Simulation summary

formula	space group	case	functional	remark	result
Nb3Pd2 (101)	#139	8.3 Å film	optB88-vdW	doubtful: it includes the strain energy of another functional's geometry	surface energy 2.4 J/m²
AlB2-type magnesium diboride	#191	-	HSE06 hybrid DFT	-	density of states within about 0.4 eV of the Fermi level 0.161 states/eV per atom
Zr8Au (100)	#139	9.5 Å film	r2SCAN meta-GGA	-	density of states within about 0.2 eV of the Fermi level 1.224 states/eV per atom
Ag2Sn3Se8 (110)	#12	13.0 Å film	HISS	-	calculated band gap 1.6 eV
Mg2CdZnSe4	P3m1	(11-20) surface, 10.4 Å film	HSE06 hybrid DFT	-	electron affinity 3.5 eV
Y4Sc3InN8	#160	neutral V_Sc center (site 3 of 3), 48-atom cell	DD-RSH-CAM	-	calculated gap between filled and empty levels 0.000 eV; net spin moment of the cell 3 μB; largest spin moment on one atom 0.442 μB
ScHfP2 (110)	#141	7.4 Å film	HISS	-	work function 3.9 eV
V3Zn3Al	P63/m	-	DFT (PBEsol)	-	formation energy -0.1 eV per atom
CdHg2Te3 (010)	#9	13.8 Å film	HSE06 hybrid DFT	-	ionization potential 5.4 eV
MgLaAu4Zn2 (10-10)	#166	6.4 Å film	r²SCAN+SOC	-	work function 3.8 eV
TaRhP (001)	#62	3.6 Å film	r2SCAN meta-GGA	-	density of states within about 0.2 eV of the Fermi level 0.745 states/eV per atom
Hf6ZnSn2	-	slab cut parallel to the (10-10) plane, about 13 Å thick (on the ordered crystal's own axes), with Sb for the outermost Sn	HSEsol	-	calculated band gap 0.0 eV
Rh2NiAl3	#123	neutral V_Al center (8-fold site), 24-atom cell, from the pure elements	r2SCAN meta-GGA	-	formation energy 2.7 eV
Zr2Mo2C3	#2	-	HISS	-	density of states within about 0.4 eV of the Fermi level 0.343 states/eV per atom
Fe3Co8NiPd	#8	-	EAM (force field)	-	volume 12 Å³ per atom
Ag4Cu2Al7In	#6	close pair	r²SCAN+SOC	-	density of states within about 0.4 eV of the Fermi level 0.321 states/eV per atom
dihafnium silicide	#140	Cu_Hf center, 1 in 16	HSE06 hybrid DFT	-	density of states within about 0.4 eV of the Fermi level 0.438 states/eV per atom
CoTeBr	#8	neutral V_Co center, 36-atom cell	B3PW91	-	net spin moment of the cell 1 μB
dilithium peroxide (001)	#62	12.3 Å film	DFT (PBEsol)	-	ionization potential 3.9 eV
V2Se3	#8	-	DFT (PBEsol)	-	formation energy -0.7 eV per atom
rhombohedral lanthanum cobalt manganese oxide	-	-	PBEsol+DMFT	-	largest lasting moment of a d shell in the paramagnet 2.970 μB; largest instantaneous moment of a d shell 3.156 μB
Au8AgZn6	#148	-	DFT-LDA	doubtful: it includes the strain energy of another functional's geometry	formation energy 0.0 eV per atom
Ti2InGa	#123	-	HSE06 hybrid DFT	-	density of states within about 0.2 eV of the Fermi level 0.482 states/eV per atom; mean Fermi velocity 4.366 10⁵ m/s
CsK3Cu2P2	Pm	neutral Cs vacancy, 32-atom cell	r2SCAN meta-GGA	-	net spin moment of the cell 1 μB; largest spin moment on one atom 0.050 μB